formula & case & functional & remark & final-state (screening) part of the Al 2p3/2 shift (relative to the substrate's own line) [eV] \\
\hline
AlN(0001), with NH2 on three in four of the top Al atoms and NH3 on the rest & Al atom (bonded to O and 2 C, and to N of the surface) of intact adsorbed AlMe2(OiPr), coverage 1.00 per nm² & r2SCAN ΔSCF on r2SCAN+rVV10 geometries & its lab check passed, but had no case like this; the slab has an unscreened polarization field & 0.51 \\